Calculated properties

We ran DFT (r2SCAN) on FeB-type lanthanum monosilicide (remark: another defect is cheaper) and found that its lowest antisite pair formation energy is 5.07 eV.

We ran DFT (r2SCAN) on MgGeP2 (I-42d) and found that its lowest antisite pair formation energy is 1.52 eV.

When NiAs-type CuSn is calculated with DFT (r2SCAN), the lowest antisite pair formation energy is 2.06 eV.

We ran DFT (PBEsol) on Sc₂Ni₂In (P4/mbm, #127) (elements: metals) and found that its lowest antisite pair formation energy is 1.50 eV.

When YMoN₃ (C2/c, #15) is calculated with DFT (r2SCAN), the lowest antisite pair formation energy is 3.71 eV.

When D023 HfAl3 (I4/mmm) (elements: metals) is calculated with DFT (PBEsol), the lowest antisite pair formation energy is 2.07 eV.

When PrRhBr (P3̄m1, #164) is calculated with r2SCAN+rVV10 (remark: another defect is cheaper), the lowest antisite pair formation energy is 6.19 eV.

When LuCuAl (Imma, #74) is calculated with DFT (r2SCAN), the lowest antisite pair formation energy is 0.03 eV.

When Sc₂SnTe (Cmcm, #63) (elements: metals) is calculated with r2SCAN+rVV10, the lowest antisite pair formation energy is 0.84 eV.

We ran DFT (r2SCAN) on TaCu₂ (P6/mmm, #191) and found that its lowest antisite pair formation energy is 2.41 eV.

We ran hybrid DFT (HSE06) on ZnSnP₁₄ (Pnma, #62) and found that its lowest antisite pair formation energy is 1.95 eV.

When Be₅Te₃Se₂ (I4̄m2, #119) is calculated with DFT (r2SCAN) (remark: another defect is cheaper), the lowest antisite pair formation energy is 9.66 eV.